First-principles data

| compound | space group | case | functional | remark | result |
|---|---|---|---|---|---|
| amorphous Ga-Zn oxide (Ga:Zn = 5:1) | - | Zn atom (bonded to 4 O; 3.19 Å from the defect) at an O vacancy (charge +2; the missing O was bonded to 3 Ga; nearest metals Ga at 2.0 Å, Ga at 2.1 Å, Ga at 2.7 Å, Ga at 2.7 Å and Zn at 3.2 Å) | DFT-r2SCAN | such values missed their lab check; a learned potential made the glass | C_Q (e²qQ/h) of ⁶⁷Zn -27.0 MHz; asymmetry ηQ of the quadrupole coupling tensor 0.65 |
| ZrSi2 | Cmcm | randomly placed Zr atoms on Si sites, 11.8 per 100 lattice sites, or 18% of the Si sites | r²SCAN on PBEsol geometries | the lattice partly rebuilt itself on relaxing; a cell changed shape, which a film might not allow | approximate percentage of the projected density of states at EF on Zr atoms 84 %; approximate percentage of the projected density of states at EF on Si atoms 16 % |
| cubic Y2O3 | Ia-3 | Ca on Y's site next to Ge on Y's site, charge +2, spin 1, on the Y site with 6 O at a mean 2.28 Å and the Y site with 6 O at a mean 2.28 Å, about C1 symmetry, nucleus: Y with 6 O at 2.20 to 2.46 Å, 4.7 Å from the atom with the most spin | DD-PBE0 on HSE06 geometries | the isotropic part lacks core polarization | ⁸⁹Y isotropic hyperfine coupling constant 4.20 MHz; Y-89 axial HFCC b (A∥ = a_iso + 2b) 0.08 MHz |
| zinc-blende GaAs | F-43m | interstitial Ru, net spin 0 μB at charge +2 and 1 μB at charge +1 | DFT-HSE06 | - | charge-state transition level (2+/+) referenced to the VBM 0.24 eV; charge-state transition level (2+/+) under the CBM 1.11 eV |
| reaction Ir(C2H4)2(acac)* → Ir(C2H4)2* + acac* on Ir(211) precovered with 2.2 Si per nm² | - | 1.82 nm² cell, acac: acetylacetonate | r²SCAN+rVV10//rev-vdW-DF2 | the same calculation in rev-vdW-DF2 missed its lab check on clean surfaces' barriers | ETS relative to the gas-phase reactant -3.71 eV |
| bare Cu(111) surface | - | band of the symmetric Mo-Cl stretch of Cl bonded to Cu and Mo (one mode per cell) at the reacting site after the step MoO2Cl2 → MoOCl2* + O*, supercell cross-section 0.9 nm² | r²SCAN+rVV10 | the product may have lower forms | average length of the stretching bonds 2.316 Å; longitudinal Cartesian force constant between the bonded atoms 10.3 eV/Å² |
| Ga-on-Si substitution near the SiO2/polar Al0.25Ga0.75N interfaces | - | 5.8 Å into the amorphous SiO2 from interface 2, the N face, (000-1), of Al0.25Ga0.75N against SiO2, at a site bonded to 4 O, Fermi level at the VBM of Al0.25Ga0.75N, against α-Ga and Si | DFT-r2SCAN | one site in one model; not checked against measurements | defect formation energy in charge state 0 5.45 eV; defect formation energy in charge state -1 5.76 eV |
| the aqueous cleavage of the Ta-O bond of TaO(OH)2-OTaO(OH)2 (a cluster model of Ta2O5) by HF2⁻ with NH4⁺ | - | 3 further explicit waters, etchant at 1 mol/L, its parts already together, a path on which the metal first binds the new group | ωB97M-V/C-PCM//B3LYP-D4 | this method missed its lab check; the change with temperature is unreliable; rough, as its top isn't a saddle; the metal has fewer neighbors than in many solids, so may react far more easily than its film; the metal may hold too few waters; ωB97M-V's barriers on metals are below measured ones; forms with a further bridge, which can be much lower, were left out | log10 of the pseudo-first-order Eyring rate constant per bond in s⁻¹ at 80 °C and 1 mol/L preassociated etchant 1.7 |
| (001)-(2×1) surface of Ge, clean away from the reaction site | - | reaction B(C2H5)2* → BC2H5* + H* + C2H4(g) (β-hydride elimination; the group's β H atom goes to a surface Ge atom that is three or more bonds from its site) at the two atoms of one dimer (Ge-B(C2H5)2 and Ge-H), periodic surface cell, 2.56 nm² | r²SCAN+rVV10 | - | ΔZPE of reaction (to separated products) -0.23 eV |
| substitutional Br at the Si site 5.0 Å below the Si/Ti-terminated TiSi(210) surface | - | cell axes ordered b < c < a | rev-vdW-DF2 | this method missed its lab check on pure metals | Br_Si defect formation energy with chemical potentials fixed by gas-phase HBr minus ½ H2 for Br and the elemental solid for Si 2.86 eV |
| protolytic elimination of CH4 from AlH(CH3)Cl + HCl to form AlHCl2 in the gas phase | - | - | ωB97M-V//ωB97X-D3(BJ) | - | Eckart κ(T) for the highest transition state at T = 100 °C 1.4; Eckart κ(T) for the highest transition state at T = 200 °C 1.3; Eckart κ(T) for the highest transition state at T = 300 °C 1.2; Eckart κ(T) for the highest transition state at T = 400 °C 1.1 |
| bixbyite In2O3 | #206 | Te incorporated on the O sublattice (TeO), total magnetic moment 1 μB for q = +1 and 0 μB for q = 0 | HISS | one charge is never the lowest (negative U); the host also self-traps holes; from an extrapolated curve; such barriers missed their lab check, and real ones can be far lower | classical barrier to hole trapping by the defect in charge state 0, from configuration-coordinate curves 0.71 eV |